1. slab model of the orthorhombic Pca21 Hf₀.₅Zr₀.₅O₂ (100) surface (free-standing, 6 cation layers), polar direction c, Hf/Zr/Hf/Zr plane sequence, each surface loses 1 O per 26 Å² cell and gains 2 F per O lost: r2SCAN+rVV10 (remark: not checked against measurements) spacing between cation layers 1 and 2 (counted from the polarization's positive face) 2.635 Å, spacing between cation layers 2 and 3 (counted from the polarization's positive face) 2.631 Å, spacing between cation layers 3 and 4 (counted from the polarization's positive face) 2.629 Å, spacing between cation layers 4 and 5 (counted from the polarization's positive face) 2.632 Å, spacing between cation layers 5 and 6 (counted from the polarization's positive face) 2.634 Å
2. a free-standing (101) film of 5 cation layers cut from tetragonal (P42/nmc) ZrO2, indexed on a 3.6 × 3.6 × 5.2 Å cell, with 1 × (O replaced by 2 F) on each face per 45 Å² cell: r2SCAN+rVV10 (remark: not checked against measurements) spacing between cation layers 1 and 2 (counted from the surface, mean of both faces) 2.952 Å, spacing between cation layers 2 and 3 (counted from the surface, mean of both faces) 2.962 Å
3. a free-standing (110) film of 8 cation layers cut from cubic (Fm-3m) HfO2, with 3 H2O taken up on each face per 36 Å² cell: r2SCAN+rVV10 (remark: not checked against measurements; the film left that phase as it relaxed, and what it became depends on the search; some molecules are loosely bound and turn easily; sensitive to the arrangement of H) spacing between cation layers 1 and 2 (counted from the face with the higher vacuum level) 1.620 Å, spacing between cation layers 2 and 3 (counted from the face with the higher vacuum level) 2.029 Å, spacing between cation layers 3 and 4 (counted from the face with the higher vacuum level) 1.613 Å, spacing between cation layers 4 and 5 (counted from the face with the higher vacuum level) 2.031 Å, spacing between cation layers 5 and 6 (counted from the face with the higher vacuum level) 1.618 Å, spacing between cation layers 6 and 7 (counted from the face with the higher vacuum level) 2.017 Å